DFT results

formula	space group	method	shear modulus [GPa]	Young's modulus [GPa]
Cs3InS3	C2/m	r2SCAN+rVV10	5	13
ZnP2I	P21/c	r2SCAN meta-GGA	13	32